DFT results

wurtzite Al0.67Sc0.33N with Ca on 6.25% of the cation sites and compensating vacancies on 2.08% of the N sites, stress-free, one quasi-random Al29Sc16Ca3N47 cell, lowest unconstrained path found for polarization reversal in 48 formula units / HSE06 on r2SCAN+rVV10 geometries / calculated electronic band gap (at the transition state): 1.88 eV
three-coordinated Si defect (2 × Si, 1 × O neighbors) near the interface of Si(001) with a SiO2/Hf0.5Zr0.5O2 stack, SiO2 next to the Si, 0.6 Å into the Si from interface 1, the upper (001) face of Si against SiO2, total charge 0, reaction: Si• + H2 → Si-H + H / r2SCAN+rVV10 (remark: one path at one site in one model; the released atom ends up bonded, not free; the same calculation in HSE06 missed its lab check) / energy barrier from the initial state to the transition state: 0.83 eV / backward barrier: 0.68 eV / energy difference between final and initial states, E_f − Ei: 0.15 eV
Au/1T-TiS2 monolayer with one upper-face S monovacancy (one Au atom, no substrate) / rev-vdW-DF2 on r2SCAN+rVV10 geometries (remark: not checked against measurements) / out-of-plane diffusion barrier across the sheet from the top side, from the landing site: 2.57 eV / permeation barrier through the sheet from the lower side, relative to the adsorption site where the atom lands: 0.83 eV
CoCl(g) + e⁻ → Co(g) + Cl⁻(g) / r2SCAN-D4//ωB97X-D3(BJ) (remark: not checked against measurements; the double hybrid and the other functionals disagree) / thermodynamic threshold energy at 0 K: 0.39 eV
HfO2(001) (monoclinic, clean surface), ordered monolayer of the thiol C18H38S (R-SH → RS* + H*, R = octadecyl, H* on a surface anion), 2.53 molecules per nm², 2 per cell / optB88-vdW on rev-vdW-DF2 geometries (remark: not checked against measurements; includes a rearrangement of the surface) / reaction energy per molecule relative to the uncoated surface and gas-phase molecules (negative = favorable): -3.59 eV
Al3Hf (space group I4/mmm), interstitial Al (Al_i), D022 structure / r2SCAN + dilute-defect thermodynamics (remark: not checked against measurements; a host atom left its site as it relaxed) / effective defect formation energy in the stoichiometric compound at low temperature: 0.97 eV
[Cu(SO3)(H2O)3] dissolved in water, square pyramidal, doublet, ligand bound by 2 O; ligand, in any protonation state: sulfite / B3LYP-D4/C-PCM with no outer waters / Cu–ligand bond length (O donor): 1.973 Å / shortest Cu–O(water) distance: 2.031 Å / Cu–H2O bond length (max): 2.308 Å
a-Al2O3/a-InGaZn4O7 stack, Ga atom (bonded to 3 O at 1.86 to 1.89 Å and 1 N at 1.88 Å; bonded to the added N; 0.4 Å into the amorphous Al2O3 from the interface) at an O vacancy with added NH (charge 0; at the interface) in a stack / HSE06 ΔSCF (remark: atoms' shifts narrowly missed their lab check; one small model of the interface; includes a wider rearrangement of the stack; atoms move off their sites; includes this model's interface dipole) / Ga 2p binding energy shift relative to the average inside the defect-free amorphous InGaZn4O7: 0.15 eV
bare TiN(100) surface, bis(ethylcyclopentadienyl)ruthenium adsorbed on a full inhibitor layer of butylphosphonic acid (bound by BuPO3H2 → PC4H10O3* + ½ H2; 5.6 per nm²), less one molecule per cell,, 1.78 nm² cell / optB88-vdW//r2SCAN+rVV10 (remark: not checked against measurements) / ΔE_ads for the molecularly adsorbed state (negative = stable): -0.80 eV
amorphous SiO2 with 4.1 OH per nm², reaction O-[C4H12NSi]* + MoO2Cl2 → O-MoOCl2(O[C4H12NSi])* at a full inhibitor layer of bis(dimethylamino)dimethylsilane (bound by SiMe2(NMe2)2 + H* → SiC4H12N* + C2H7N; 2.1 per nm²), less one molecule per cell,, 1.45 nm² cell, gas at 10 Pa / transition-state theory on HSE06-D3(BJ)//r2SCAN+rVV10 (remark: not checked against measurements; from a constrained structure, not a true saddle; one patch of a glass that a learned potential made; the product can fall back, so it assumes a further step that takes 1 s; the reference layer relaxed to a lower form; the slab has a lower form; with estimated vibrations) / log10 of the net turnover frequency in s⁻¹ at 250 °C, neglecting competing reactions: -10.6 / log10 of the net turnover frequency in s⁻¹ at 400 °C, neglecting competing reactions: -10.9 / log10 of the net turnover frequency in s⁻¹ at 550 °C, neglecting competing reactions: -11.4
single Ru adatom on Ru(0001) with a 3:1 Ru:W mixed surface layer / transition-state theory on RPBE with r2SCAN+rVV10's prefactor (remark: not checked against measurements; the added element's arrangement is assumed) / hopping rate per path in the easiest direction at 25 °C: 38 s⁻¹ / hopping rate per path in the easiest direction at 100 °C: 6200 s⁻¹ / hopping rate per path in the easiest direction at 250 °C: 2.1e+06 s⁻¹ / hopping rate per path in the easiest direction at 400 °C: 5.2e+07 s⁻¹
the gas-phase dissociative ionization e⁻ + InH2(SiMe3) → InH2 + SiMe3⁺ + 2 e⁻ / r2SCAN-D4//ωB97X-D3(BJ) (remark: not checked against measurements) / thermodynamic threshold energy at 0 K: 8.74 eV
gaseous OsS3, name: osmium trisulfide / binary-encounter-Bethe (BEB) theory on Hartree-Fock orbitals with an ωB97M-V threshold (remark: not checked against measurements; Hartree-Fock's electronic state may differ from DFT's) / rate coefficient for ionization by electron impact (Maxwell–Boltzmann distribution, k_BT_e = 2 eV): 4.6e-16 m³/s / rate coefficient for ionization by electron impact (Maxwell–Boltzmann distribution, k_BT_e = 3 eV): 3.8e-15 m³/s / rate coefficient for ionization by electron impact (Maxwell–Boltzmann distribution, k_BT_e = 5 eV): 2.4e-14 m³/s / rate coefficient for ionization by electron impact (Maxwell–Boltzmann distribution, k_BT_e = 10 eV): 1.1e-13 m³/s
AlH3Cl on the Al/Sc-terminated (111) surface of Al3Sc / RPBE//rev-vdW-DF2 (remark: the same calculation in rev-vdW-DF2 missed its lab check; some starts fell apart, so it may be short-lived) / formation energy relative to Al(s), HCl(g) and H2(g): -1.22 eV
dissociation of CHFClBr into CHClBr and F in the gas phase / CCSD(T)//ωB97X-D3(BJ) (remark: not checked against measurements) / bond strength (BDE, 0 K): 4.60 eV
hydroxylated bixbyite In2O3(111), with 3.4 bridging OH per nm², after adsorbing 3.4 HCl per nm², reaction HCl(g) → HCl(surface, split or whole), 1.78 nm² cell / RPBE//r2SCAN+rVV10 (remark: not checked against measurements; a rebuilt layer, which a real surface needn't reach) / average ΔE of reaction over the coverage range from zero to the present coverage: -0.94 eV / mean reaction energy between 2.3 nm⁻² and this coverage: -0.69 eV
polar orthorhombic (Pca21) ZrO2 with Sr on 3.12% of the cation sites and compensating vacancies on 1.56% of the O sites, (111) film at -1% biaxial strain, one quasi-random Zr31SrO63 cell, uniform polarization reversal with oxygen crossing the cation planes, through Pbcm / r2SCAN+rVV10 (remark: this method missed its lab check; real films switch at far lower fields) / Ec (intrinsic, max. path slope, forward): 15.1 MV/cm / theoretical intrinsic coercivity from the steepest slope of the polarization-reversal path, backward: 14.5 MV/cm
HfN (space group Fm-3m), substitutional Pt impurity at the Hf site (Pt_Hf) / PBEsol on r2SCAN geometries (remark: not checked against measurements) / E_sol(Pt), μ_Pt = E_bulk(Pt), μ_Hf = E_bulk(Hf): 5.26 eV
ZnO, S–Sn defect pair (S_O–Sn_Zn), charge +2, C3v symmetry / RPBE at r2SCAN's lattice (remark: further local modes may be missing) / average distance between the defect S atom and 3 neighboring Zn atoms: 2.271 Å
a-InGaZnO (In:Ga:Zn = 3:1:1), In atom (bonded to 4 O; to 5 O without the defect; 2.16 Å from the defect) at an O vacancy (charge 0; the missing O was bonded to 2 In and 2 Zn; nearest metals In at 1.7 Å, Zn at 2.1 Å, In at 2.2 Å, Zn at 2.6 Å and Ga at 3.2 Å) / LAK on r2SCAN geometries (remark: such values missed their lab check, which had only other elements; a learned potential made the glass) / C_Q(¹¹⁵In): 317 MHz
interstitial H in amorphous In-Ga-Zn oxide (In:Ga:Zn = 2:1:2), 161-atom sample no. 4, Fermi level at the conduction band minimum, against ½H2 / DD-PBE0 (remark: a learned potential made the glass; not checked against measurements; includes a lasting rearrangement of the glass) / defect formation energy at the lowest-energy site (q = -1, OH beside two trapped electrons): -0.29 eV
ZrO2 (amorphous), reaction Zr-O + HCl → Zr-Cl + H-O of one molecule with one Zr-O bond, at one 2.18 Å bond picked as typical, with the attacked Zr bonded to 7 O, and the leaving O to 3 Zr at angles of 102° and 103° to the bond / r2SCAN+rVV10 (remark: this method missed its lab check on reaction energies; a learned potential made the glass; other bonds change too; the search is unsure in glasses with a metal; the molecule splits at another bond first; the attacked bond doesn't fully break) / ΔGr (T = 25 °C, pi = 1 bar for every gas): 1.53 eV / ΔGr (T = 400 °C, pi = 1 bar for every gas): 2.13 eV / ΔGr (T = 900 °C, pi = 1 bar for every gas): 2.90 eV
Al_Nb in a-NbN, mean over sites / r²SCAN (remark: a learned potential made the glass) / QTAIM charge of Al: 2.27 e / atomic volume of Al from Bader analysis: 4.9 Å³ / magnetic moment of Al: 0.0 μ_B / shortest Al–X distance (X = any atom): 1.97 Å
electron-impact ion-pair formation from gas-phase SnCl(NH2)2 giving Sn(NH2)2⁺ and Cl⁻ / ωB97M-V//ωB97X-D3(BJ) (remark: not checked against measurements) / thermodynamic threshold energy at 0 K: 6.97 eV
bulk SnF4 (space group I4/mmm), etch reaction SnF4(s) + 3 CH3SH(g) → SnF(SCH3)3(g) + 3 HF(g) / ωB97M-V//r2SCAN+rVV10 (remark: only r2SCAN+rVV10 has a lab check's verdict) / energy of the overall reaction per atom removed: 1.34 eV
amorphous InGaZnO4 (cooled at 3 K/ps), Ga atom (neighbours O at 1.85, 1.91, 2.00, 2.01 and 2.06 Å; nearest metal In at 3.03 Å; 2.21 Å from the defect) at interstitial H (charge 0; as H on metal; nearest metals Zn at 1.8 Å, Ga at 2.2 Å, Zn at 2.4 Å, Zn at 2.6 Å and Ga at 2.7 Å) / LAK on r2SCAN geometries (remark: a learned potential made the glass; the isotropic part lacks core polarization; this form is never the stable one in HSE06) / isotropic average Tr(A)/3 of the ⁶⁹Ga hyperfine tensor: -87.1 MHz / principal value of A(⁶⁹Ga) with the smallest magnitude: -84.3 MHz / principal value of A(⁶⁹Ga) with the second-largest magnitude: -85.8 MHz / largest-magnitude principal value of the ⁶⁹Ga hyperfine tensor: -91.1 MHz
amorphous In-Zn oxide (In:Zn = 5:1), O atom (bonded to 4 In; 3.98 Å from the defect) at an O vacancy (charge +2; the missing O was bonded to 1 In and 2 Zn; nearest metals In at 2.4 Å, Zn at 2.4 Å, Zn at 2.7 Å, In at 3.6 Å and In at 3.7 Å) / LAK on r2SCAN geometries (remark: such values missed their lab check; a learned potential made the glass) / ¹⁷O QCC (C_Q): -2.02 MHz
surface-bound IrCl(CO)2 on IrSi (011) in the b < a < c axis setting, Si-terminated / rev-vdW-DF2 (remark: this method missed its lab check) / energy of formation from Ir(s), CH4(g), H2O(g), HCl(g) and H2(g): 1.61 eV
Cu (111), bare, reaction RuO4 → RuO3* + O* at a full inhibitor layer of 1,3-dimethylimidazol-2-ylidene (bound by IMe → C5H7N2* + ½ H2; 3.4 per nm²), 1.48 nm² cell, gas at 10 Pa / transition-state theory on optB88-vdW//r2SCAN+rVV10 (remark: not checked against measurements; the inhibitors move aside, over an unknown barrier; the product can fall back, so it assumes a further step that takes 1 s; with estimated vibrations) / log10 of the net turnover frequency in s⁻¹ at 150 °C, neglecting competing reactions: -4.2 / log10 of the net turnover frequency in s⁻¹ at 250 °C, neglecting competing reactions: -3.3 / log10 of the net turnover frequency in s⁻¹ at 350 °C, neglecting competing reactions: -2.6
amorphous In-Ga-O with In:Ga = 1:5, O atom (bonded to 1 In and 2 Ga; 3.43 Å from the defect) at interstitial H (charge -1; as a hydroxyl; nearest metals Ga at 2.4 Å, Ga at 2.4 Å, In at 2.5 Å, In at 2.6 Å and Ga at 3.0 Å) / r²SCAN (remark: not checked against measurements; a learned potential made the glass; metals trap two of the electrons, and in HSE06 such forms are almost never as stable as charge +1; without the cell's charged background, about 0.2 eV higher per unit of positive charge; with the core hole its sign may differ) / initial-state contribution to the O 1s binding energy shift from the average over O atoms in the defect-free film: -0.18 eV / initial-state ΔBE(O 1s) vs. the same atom without the defect: -0.27 eV
structural model 4 of SiO2 on (001)-oriented Si, Si atom (bonded to 3 Si at 2.33 to 2.36 Å; 0.0 Å from the defect's centre; 1.1 Å into the Si from the interface) at a Si dangling bond (backed by three Si, a centre of the Pb family) (charge -1; 1.1 Å into the Si from the interface) in a stack / HSE06 (remark: one small model of the interface) / IAO-derived net atomic charge q(Si) in the ground state: -0.40 e
an O vacancy in amorphous Ga-Zn oxide (Ga:Zn = 2:1), 168-atom sample no. 3, Fermi level at the conduction band minimum, against ½O2 / HISS (remark: a learned potential made the glass; not checked against measurements) / sum of the lowest formation energy and the long-range migration barrier, charge +2: 6.02 eV